DFT results

titanium zinc nitride (Ti4ZnN2) in No. 63
functional: r²SCAN
V_zz(Zn): 2.78 ×10²¹ V/m²
zinc electric field gradient (EFG) asymmetry parameter: 0.44
Zn quadrupolar coupling magnitude: 8.19 MHz
highest zero-field quadrupole resonance frequency of the Zn nuclei: 2.37 MHz
V_zz(N): -0.49 ×10²¹ V/m²
nitrogen electric field gradient (EFG) asymmetry parameter: 0.52

intermetallic Ni4Cu2Zn in No. 12
functional: r²SCAN
V_zz(Cu): 0.85 ×10²¹ V/m²
copper electric field gradient (EFG) asymmetry parameter: 0.90
Cu quadrupolar coupling magnitude: 4.53 MHz
highest zero-field quadrupole resonance frequency of the Cu nuclei: 2.55 MHz
V_zz(Zn): 1.21 ×10²¹ V/m²
zinc electric field gradient (EFG) asymmetry parameter: 0.12

rubidium lead rhodium chloride (RbPbRhCl6) in No. 149
functional: r2SCAN+rVV10
V_zz(Rb): -1.78 ×10²¹ V/m²
rubidium electric field gradient (EFG) asymmetry parameter: 0.00
Rb quadrupolar coupling magnitude: 5.76 MHz
highest zero-field quadrupole resonance frequency of the Rb nuclei: 2.88 MHz
V_zz(Pb): 14.1 ×10²¹ V/m²
lead electric field gradient (EFG) asymmetry parameter: 0.00

KTl3(SeO3)2 in C2/m
functional: r²SCAN
V_zz(K): 2.66 ×10²¹ V/m²
potassium electric field gradient (EFG) asymmetry parameter: 0.55
K quadrupolar coupling magnitude: 3.88 MHz
highest zero-field quadrupole resonance frequency of the K nuclei: 2.04 MHz
V_zz(Se): -33.0 ×10²¹ V/m²
selenium electric field gradient (EFG) asymmetry parameter: 0.05

cesium barium rhenium oxide (CsBa2ReO6) in No. 148
functional: r²SCAN
V_zz(O): -1.29 ×10²¹ V/m²
oxygen electric field gradient (EFG) asymmetry parameter: 0.91
O quadrupolar coupling magnitude: 0.796 MHz
highest zero-field quadrupole resonance frequency of the O nuclei: 0.214 MHz

Lu6SeO12 in R-3
functional: r²SCAN
V_zz(Lu): -33.1 ×10²¹ V/m²
lutetium electric field gradient (EFG) asymmetry parameter: 0.29
Lu quadrupolar coupling magnitude: 2794 MHz
highest zero-field quadrupole resonance frequency of the Lu nuclei: 594 MHz
V_zz(Se): -0.054 ×10²¹ V/m²
selenium electric field gradient (EFG) asymmetry parameter: 0.00

Ta3WMo4 in P4/mmm
functional: r²SCAN
V_zz(W): -4.47 ×10²¹ V/m²
tungsten electric field gradient (EFG) asymmetry parameter: 0.00

zinc titanium tin oxide (ZnTi2Sn2O7) in No. 15
functional: r2SCAN+rVV10
V_zz(Zn): 3.10 ×10²¹ V/m²
zinc electric field gradient (EFG) asymmetry parameter: 0.23
Zn quadrupolar coupling magnitude: 9.14 MHz
highest zero-field quadrupole resonance frequency of the Zn nuclei: 2.71 MHz
V_zz(Ti): 4.84 ×10²¹ V/m²
titanium electric field gradient (EFG) asymmetry parameter: 0.32

Tl2ZnBr3Cl in No. 11
functional: r2SCAN+rVV10
V_zz(Zn): 0.92 ×10²¹ V/m²
zinc electric field gradient (EFG) asymmetry parameter: 0.90
Zn quadrupolar coupling magnitude: 2.72 MHz
highest zero-field quadrupole resonance frequency of the Zn nuclei: 0.731 MHz
V_zz(Cl): 10.2 ×10²¹ V/m²
chlorine electric field gradient (EFG) asymmetry parameter: 0.21

intermetallic Hf2TiRh5 in No. 55
functional: r²SCAN
V_zz(Hf): -2.28 ×10²¹ V/m²
hafnium electric field gradient (EFG) asymmetry parameter: 0.43
Hf quadrupolar coupling magnitude: 186 MHz
highest zero-field quadrupole resonance frequency of the Hf nuclei: 39.0 MHz
V_zz(Ti): 2.60 ×10²¹ V/m²
titanium electric field gradient (EFG) asymmetry parameter: 0.71

TlMnCrSe3 in P21/m
functional: r²SCAN
V_zz(Cr): -0.61 ×10²¹ V/m²
chromium electric field gradient (EFG) asymmetry parameter: 0.56
Cr quadrupolar coupling magnitude: 2.22 MHz
highest zero-field quadrupole resonance frequency of the Cr nuclei: 1.16 MHz

barium platinum copper antimonide (Ba2Pt3CuSb4) in No. 115
functional: r²SCAN
V_zz(Ba): -2.63 ×10²¹ V/m²
barium electric field gradient (EFG) asymmetry parameter: 0.70
Ba quadrupolar coupling magnitude: 15.0 MHz
highest zero-field quadrupole resonance frequency of the Ba nuclei: 8.08 MHz
V_zz(Cu): -0.52 ×10²¹ V/m²
copper electric field gradient (EFG) asymmetry parameter: 0.00

titanium nickel bismuth antimonide (Ti3Ni4Bi2Sb2) in No. 121
functional: r²SCAN
V_zz(Ni): -3.57 ×10²¹ V/m²
nickel electric field gradient (EFG) asymmetry parameter: 0.37
Ni quadrupolar coupling magnitude: 14.0 MHz
highest zero-field quadrupole resonance frequency of the Ni nuclei: 7.14 MHz
V_zz(Bi): 22.6 ×10²¹ V/m²
bismuth electric field gradient (EFG) asymmetry parameter: 0.06

actinium platinum aluminum silicide (AcPtAl4Si2) in No. 123
functional: r²SCAN
V_zz(Ac): 12.1 ×10²¹ V/m²
actinium electric field gradient (EFG) asymmetry parameter: 0.00
V_zz(Al): 3.09 ×10²¹ V/m²
aluminum electric field gradient (EFG) asymmetry parameter: 0.47
Al quadrupolar coupling magnitude: 10.9 MHz
highest zero-field quadrupole resonance frequency of the Al nuclei: 3.16 MHz

Ag2(NH3)4SO4 in P-421c
functional: r2SCAN+rVV10
V_zz(N): -3.65 ×10²¹ V/m²
nitrogen electric field gradient (EFG) asymmetry parameter: 0.06
N quadrupolar coupling magnitude: 1.80 MHz
highest zero-field quadrupole resonance frequency of the N nuclei: 1.38 MHz
V_zz(S): -0.083 ×10²¹ V/m²
sulfur electric field gradient (EFG) asymmetry parameter: 0.00

calcium scandium antimonide (CaScSb) in No. 139
functional: r2SCAN+rVV10
V_zz(Ca): -1.44 ×10²¹ V/m²
calcium electric field gradient (EFG) asymmetry parameter: 0.00
Ca quadrupolar coupling magnitude: 1.42 MHz
highest zero-field quadrupole resonance frequency of the Ca nuclei: 0.304 MHz
V_zz(Sc): -3.41 ×10²¹ V/m²
scandium electric field gradient (EFG) asymmetry parameter: 0.65

LaPd2Ga4 in Pnma
functional: r²SCAN
V_zz(La): 4.60 ×10²¹ V/m²
lanthanum electric field gradient (EFG) asymmetry parameter: 0.87
La quadrupolar coupling magnitude: 22.9 MHz
highest zero-field quadrupole resonance frequency of the La nuclei: 4.52 MHz

silver bismuth manganese selenide (Ag3Bi3MnSe8) in No. 166
functional: r2SCAN+rVV10
V_zz(Mn): -0.38 ×10²¹ V/m²
manganese electric field gradient (EFG) asymmetry parameter: 0.00
Mn quadrupolar coupling magnitude: 3.04 MHz
highest zero-field quadrupole resonance frequency of the Mn nuclei: 0.911 MHz

PbInSbBr6 in No. 163
functional: r2SCAN+rVV10
V_zz(Pb): 3.07 ×10²¹ V/m²
lead electric field gradient (EFG) asymmetry parameter: 0.00
V_zz(In): 0.45 ×10²¹ V/m²
indium electric field gradient (EFG) asymmetry parameter: 0.00
In quadrupolar coupling magnitude: 8.45 MHz
highest zero-field quadrupole resonance frequency of the In nuclei: 1.41 MHz

cesium platinum hydride (Cs2PtH6) in No. 225
functional: r²SCAN
V_zz(Cs): 0.00 ×10²¹ V/m²
V_zz(Pt): 0.00 ×10²¹ V/m²
V_zz(H): 1.30 ×10²¹ V/m²
hydrogen electric field gradient (EFG) asymmetry parameter: 0.00
H quadrupolar coupling magnitude: 0.090 MHz
highest zero-field quadrupole resonance frequency of the H nuclei: 0.067 MHz

lanthanum tin arsenide (La8Sn5As) in No. 82
functional: r²SCAN
V_zz(As): 7.05 ×10²¹ V/m²
arsenic electric field gradient (EFG) asymmetry parameter: 0.00
As quadrupolar coupling magnitude: 53.0 MHz
highest zero-field quadrupole resonance frequency of the As nuclei: 26.5 MHz

Sr6Co(CN2)2N3 in P21212
functional: r²SCAN
V_zz(Co): 1.40 ×10²¹ V/m²
cobalt electric field gradient (EFG) asymmetry parameter: 0.35
Co quadrupolar coupling magnitude: 14.2 MHz
highest zero-field quadrupole resonance frequency of the Co nuclei: 3.01 MHz
V_zz(C): -3.80 ×10²¹ V/m²
carbon electric field gradient (EFG) asymmetry parameter: 0.06

cerium magnesium germanide (Ce6Mg23Ge) in No. 225
functional: r²SCAN
V_zz(Ge): 0.01 ×10²¹ V/m²

intermetallic Ba5Au4In in No. 123
functional: r²SCAN
V_zz(In): -11.1 ×10²¹ V/m²
indium electric field gradient (EFG) asymmetry parameter: 0.00
In quadrupolar coupling magnitude: 207 MHz
highest zero-field quadrupole resonance frequency of the In nuclei: 34.5 MHz

ordered Hg0.8Cd0.2F2 in No. 87
functional: r²SCAN
V_zz(Cd): -0.011 ×10²¹ V/m²
cadmium electric field gradient (EFG) asymmetry parameter: 0.00

intermetallic Li3AuHg2In3 in No. 189
functional: r²SCAN
V_zz(Li): 0.02 ×10²¹ V/m²
V_zz(In): 5.73 ×10²¹ V/m²
indium electric field gradient (EFG) asymmetry parameter: 0.67
In quadrupolar coupling magnitude: 107 MHz
highest zero-field quadrupole resonance frequency of the In nuclei: 17.2 MHz

LaRh3BP in Cmcm
functional: r²SCAN
V_zz(La): -6.12 ×10²¹ V/m²
lanthanum electric field gradient (EFG) asymmetry parameter: 0.79
La quadrupolar coupling magnitude: 30.5 MHz
highest zero-field quadrupole resonance frequency of the La nuclei: 6.10 MHz
V_zz(B): 0.45 ×10²¹ V/m²
boron electric field gradient (EFG) asymmetry parameter: 0.42

barium protactinium tantalum sulfide (BaPaTaS6) in No. 163
functional: r2SCAN+rVV10
V_zz(Ta): -11.2 ×10²¹ V/m²
tantalum electric field gradient (EFG) asymmetry parameter: 0.00
Ta quadrupolar coupling magnitude: 862 MHz
highest zero-field quadrupole resonance frequency of the Ta nuclei: 185 MHz
V_zz(S): 2.84 ×10²¹ V/m²
sulfur electric field gradient (EFG) asymmetry parameter: 0.89

barium chromium nitride (BaCrN2) in No. 64
functional: r²SCAN
V_zz(Ba): -13.2 ×10²¹ V/m²
barium electric field gradient (EFG) asymmetry parameter: 0.68
Ba quadrupolar coupling magnitude: 75.2 MHz
highest zero-field quadrupole resonance frequency of the Ba nuclei: 40.4 MHz
V_zz(Cr): 3.22 ×10²¹ V/m²
chromium electric field gradient (EFG) asymmetry parameter: 0.33

intermetallic La2Ag3Al in No. 69
functional: r²SCAN
V_zz(Al): 3.14 ×10²¹ V/m²
aluminum electric field gradient (EFG) asymmetry parameter: 0.17
Al quadrupolar coupling magnitude: 11.1 MHz
highest zero-field quadrupole resonance frequency of the Al nuclei: 3.32 MHz

potassium lead nickel fluoride (K2PbNiF6) in No. 59
functional: r2SCAN+U
V_zz(K): 1.49 ×10²¹ V/m²
potassium electric field gradient (EFG) asymmetry parameter: 0.76
K quadrupolar coupling magnitude: 2.18 MHz
highest zero-field quadrupole resonance frequency of the K nuclei: 1.19 MHz
V_zz(Pb): -9.14 ×10²¹ V/m²
lead electric field gradient (EFG) asymmetry parameter: 0.88

CuPtSbS3 in No. 19
functional: r²SCAN
V_zz(Cu): 1.84 ×10²¹ V/m²
copper electric field gradient (EFG) asymmetry parameter: 0.37
Cu quadrupolar coupling magnitude: 9.80 MHz
highest zero-field quadrupole resonance frequency of the Cu nuclei: 5.01 MHz
V_zz(Sb): -21.3 ×10²¹ V/m²
antimony electric field gradient (EFG) asymmetry parameter: 0.51